PBE0-D3(BJ) on r2SCAN+rVV10 geometries gives one Ar atom in amorphous Si42C10O64 cell representing H-free SiOC with 9 at.% C (at the bottleneck of one simulation cell, within a ring of 10 Si, 1 C and 9 O, centered 2.33 Å from the nearest atom of the unperturbed glass, shortest contact Ar···O 2.57 Å) (remark: not checked against measurements; the glass is a bond-switching model) a permeation barrier (highest point on the lowest-barrier path through the glass, relative to the free gas) of 0.90 eV and a bottleneck energy of the easiest diffusion path through the glass, relative to the most stable site of 1.16 eV.
r2SCAN on HSE06 geometries predicts that the vacancy–fluorine complex (V_Ga–F_N) in wurtzite GaN (charge +2, spin 3/2, about Cs symmetry, nucleus: Ga with 4 N at 1.93 to 1.94 Å, 1.93 Å from the atom with the most spin) (remark: a state with opposed spins is lower; the ground state is unsure) has a ⁶⁹Ga quadrupole coupling constant of 7.20 MHz and a net spin within the atom's Voronoi cell of -0.006 electrons.